DFT results

HSE06 + SOC gives the Hg₀.₅₆₂₅Zn₀.₄₃₇₅S/MgS interface on ZnSe(110) a CBO (second layer − the first layer) of 1.776 eV, a VBO (first layer − the second layer) of 1.350 eV, a computed bandgap of the first layer of 1.413 eV and a computed bandgap of the second layer of 4.539 eV. a dielectric-dependent hybrid + SOC gives the AgTaO₃/AgNbO₃ interface on AgNbO₃(001) (remark: this method failed a lab check: barrier for electrons) a CBO (second layer − the first layer) of -0.823 eV. a dielectric-dependent hybrid + SOC predicts that the YInO₃/PbHfO₃ interface on NdScO₃(001) (remark: this method failed a lab check: barrier for electrons) has a CBO (second layer − the first layer) of -1.175 eV. a dielectric-dependent hybrid + SOC predicts that β-In0.25Ga1.75O3/β-Al0.25Ga1.75O3 on β-In0.25Ga1.75O3(001) has a CBO (second layer − the first layer) of 0.282 eV, a computed bandgap of the first layer of 4.739 eV and a computed bandgap of the second layer of 4.956 eV. HSE06 + SOC predicts that the In₀.₁₂₅Al₀.₈₇₅N/In₀.₂₅Al₀.₆₂₅Ga₀.₁₂₅N interface on GaN(0001) has a CBO (second layer − the first layer) of -0.675 eV, a computed bandgap of the first layer of 4.338 eV and a computed bandgap of the second layer of 3.343 eV. HSE06 + SOC gives the Al₀.₅₆₂₅Ga₀.₄₃₇₅As₀.₃₇₅P₀.₆₂₅/In₀.₃₁₂₅Al₀.₆₈₇₅P interface on GaP(001) a CBO (second layer − the first layer) of -0.159 eV, a VBO (first layer − the second layer) of 0.238 eV, a computed bandgap of the first layer of 1.904 eV and a computed bandgap of the second layer of 1.983 eV. HSE06 + SOC gives In0.375Al0.625As0.4375Sb0.5625/In0.0625Al0.9375As0.125Sb0.875 on GaSb(001) a CBO (second layer − the first layer) of 0.330 eV, a VBO (first layer − the second layer) of -0.056 eV, a computed bandgap of the first layer of 1.206 eV and a computed bandgap of the second layer of 1.481 eV. a dielectric-dependent hybrid + SOC gives the Y₀.₅Bi₀.₅Al₀.₅Lu₀.₅O₃/Sr₀.₅Ca₀.₅SnO₃ interface on SrTiO₃(001) (remark: this method failed a lab check: barrier for electrons) a CBO (second layer − the first layer) of -0.998 eV. HSE06 + SOC gives the Cd₀.₀₆₂₅Mg₀.₉₃₇₅S/ZnSe interface on GaAs(001) a CBO (second layer − the first layer) of -0.444 eV, a VBO (first layer − the second layer) of -1.525 eV, a computed bandgap of the first layer of 4.288 eV and a computed bandgap of the second layer of 2.318 eV. HSE06 + SOC predicts that the InAs₀.₈₇₅Sb₀.₁₂₅/In₀.₁₂₅Ga₀.₈₇₅Sb interface on GaSb(001) has a CBO (second layer − the first layer) of 0.794 eV, a VBO (first layer − the second layer) of -0.476 eV, a computed bandgap of the first layer of 0.135 eV and a computed bandgap of the second layer of 0.453 eV. HSE06 + SOC gives InAs/Hg0.3125Cd0.6875S0.375Se0.625 on InAs(110) (remark: this method failed a lab check: barrier for electrons) a CBO (second layer − the first layer) of -0.049 eV. HSE06 + SOC gives Ge/Si0.34375Ge0.65625 on Ge(001) a CBO (second layer − the first layer) of -0.179 eV, a VBO (first layer − the second layer) of 0.200 eV, a computed bandgap of the first layer of 0.716 eV and a computed bandgap of the second layer of 0.737 eV.